Computed values

DFT (r2SCAN) gives orthorhombic Nb2PtAu2 (space group Immm) a number of 4d electrons per niobium atom in filled states of 4.3, a mean energy of the filled niobium 4d states measured from the Fermi level of -2.46 eV, a number of 5d electrons per platinum atom in filled states of 8.8, a mean energy of the filled platinum 5d states measured from the Fermi level of -4.13 eV, a number of 5d electrons per gold atom in filled states of 9.6 and a mean energy of the filled gold 5d states measured from the Fermi level of -5.19 eV.
DFT (r2SCAN) gives tetragonal Ti3Ru2Zn (space group P4/mmm) a number of 3d electrons per titanium atom in filled states of 2.9, a mean energy of the filled titanium 3d states measured from the Fermi level of -2.31 eV, a number of 4d electrons per ruthenium atom in filled states of 7.4, a mean energy of the filled ruthenium 4d states measured from the Fermi level of -3.08 eV, a number of 3d electrons per zinc atom in filled states of 9.9 and a mean energy of the filled zinc 3d states measured from the Fermi level of -7.37 eV.